DFT results

- TaVO5 (space group P21/m, monoclinic): DFT-PBE calculated Eg 1.62 eV